| formula | space group | theory | result |
|---|---|---|---|
| ZnCdGeSiAs4 | I-4 | vdW-DF3-opt2 | ΔHf -0.05 eV per atom |
| AlGa2InSb4 | P3m1 | DFT (r2SCAN) | lowest zone-center optical phonon frequency (negative if imaginary) 32.59 cm^-1; lattice thermal conductivity at 300 K, averaged over x, y and z 15.97 W/m·K; κph(300 K) perpendicular to the c axis 18.05 W/m·K; average lattice thermal conductivity of the isotopically pure crystal at 300 K 16.19 W/m·K |